DFT results

Calculations on In replacing Sn in Nb6SnPb (Pm-3) (1 out of 4) with GGA-PBEsol (remark: doubtful) yield a DOS within ~0.4 eV of E_F of 1.075 states/eV per atom.
With r2SCAN meta-GGA, we obtain for a neutral vacancy on the Hf sublattice in delta-hafnium(III) nitride (32-site supercell) a DOS within ~0.4 eV of E_F of 0.276 states/eV per atom.